DFT results

| crystal | system | method | remark | result |
|---|---|---|---|---|
| bilayer with ZrSe2 below and ZrSSe above, AbC BaC stacking, ZrSSe layered Se-Zr-S from the bottom | sites labeled bottom to top, uppercase for anions and lowercase for cations, strained to the same lattice parameter | rev-vdW-DF2 with spin-orbit coupling | not checked against measurements; rough, as the gap is nearly or fully closed | zone-center VBM energy with the top-side vacuum level set to zero -5.561 eV; layer-projected weight of the valence band maximum (VBM) on layer 1 from the bottom 98 %; layer-projected weight of the valence band maximum (VBM) on layer 2 from the bottom 2 %; CBM energy at the M point referenced to the top-surface vacuum level -5.411 eV; projected weight of the lowest-energy conduction band state on layer 1 from the bottom 99 %; projected weight of the lowest-energy conduction band state on layer 2 from the bottom 1 % |
| AbC/AbC-stacked SnSSe over SnS2 (Se, Sn and S planes from the bottom up) | sites labeled bottom to top, uppercase for anions and lowercase for cations, strained to the same lattice parameter | LDA | not checked against measurements | E_v vs. top-surface vacuum level -6.314 eV; conduction band minimum relative to the top vacuum level -5.622 eV |